compound; system; functional; lowest Wiberg bond order from Fe to the ligand's alcohol OH; highest Wiberg bond order from Fe to the ligand's alcohol OH; lowest Fe–H2O bond order (Wiberg); largest Fe–water Wiberg bond order
[Fe(C2H6O2)(H2O)4]3+ (solvent: water); "octahedral, sextet, ligand bound by 2 alcohol OH, protonated at coordinated alcohol O ×2; ligand, in any protonation state: ethylene glycol"; ωB97M-V/SMD//B3LYP-D4 with no outer waters; 0.26; 0.28; 0.26; 0.28